According to HSE06, a Ga dangling bond with three N back-bonds and added NH2 near the Si3N4 interface on the polar faces of GaN (0.6 Å into the GaN from interface 1, the Ga face, (0001), of GaN against Si3N4) (remark: one site in one model; the site was built around H, so may be tight; a lower structure may be missing; the passivant also bonds to other atoms; its depth differs with its charge; not checked against measurements) has a passivation energy with atoms taken from or released to N2 and H2 molecules, EF at mid-gap of GaN (negative exothermic) of -2.01 eV and a passivation energy ΔE_pass with NH3 as precursor and 1/2 H2 as by-product (negative = exothermic), EF at midgap of GaN of -0.90 eV.